Calculated properties

## quartz (silicon(IV) oxide) (P3₂21, trigonal), Ga-for-Si substitution paired with a N-for-O substitution, charge 0, C1 symmetry
PBEsol at r2SCAN's lattice results
d(N–Si) at the defect: 1.760 Å